At the DD-PBE0 on HSE06 geometries level, nitrogen at an interstitial site paired with silicon incorporated on the hafnium sublattice (N_{i}–Si_{Hf}) in monoclinic hafnium oxide (defect charge 0, electron spin 1/2, point symmetry ~C1) (remark: this charge is never the stable one) shows a total spin population on the Hf atoms of 0.02 electrons, a total spin population on the N atoms of 0.71 electrons, a total spin population on the O atoms of 0.26 electrons and a total spin population on the Si atoms of 0.00 electrons.
At the r2SCAN on HSE06 geometries level, titanium incorporated on the hafnium sublattice (Ti_{Hf}) in ordered Hf0.5Zr0.5O2 [Pc, No. 7] (polar orthorhombic polymorph, (001) planes occupied alternately by hafnium and zirconium, defect with net charge +1, electron spin 1/2 and symmetry close to C1) (remark: a lower, rearranged state exists) shows a total spin population on the Hf atoms of -0.01 electrons, a total spin population on the O atoms of 1.06 electrons, a total spin population on the Ti atoms of -0.03 electrons and a total spin population on the Zr atoms of -0.01 electrons.
According to hybrid DFT (HSE06), nitrogen incorporated on the oxygen sublattice (N_{O}) in hafnon (hafnium silicate) (0 charge state, S = 1/2, symmetry close to Cs) has a total spin population on the Hf atoms of -0.01 electrons, a total spin population on the N atoms of 0.86 electrons, a total spin population on the O atoms of 0.13 electrons and a total spin population on the Si atoms of 0.01 electrons.